Computed values

According to r2SCAN+rVV10 with HSE06 band edges, Ti on Nb's site in KCu2NbSe4 (Ama2) (in the growth that favours it most) has an E_f(q = 0, E_F = E_VBM) of 0.81 eV and an E_f(q = -1, E_F = E_VBM) of 0.97 eV.